Computed values

[r2SCAN+SOC] Mg5PdAg4 (P4/mmm), (101) surface, 12.7 Å film: density of states within about 0.2 eV of the Fermi energy = 0.319 states/eV per atom
[HSE06+D3(BJ)] NbMo₂S₂Se₄ (#8): density of states within about 0.2 eV of the Fermi energy = 0.300 states/eV per atom
[HSE12s] Ni₂SnSb (#187), (112̄0) surface, slab thickness = 3.9 Å (remark: doubtful): density of states within about 0.2 eV of the Fermi energy = 0.319 states/eV per atom
[HSE06] Au2ZnAl2 (Pmmn), (010) surface, 4.3 Å film: density of states within about 0.2 eV of the Fermi energy = 0.305 states/eV per atom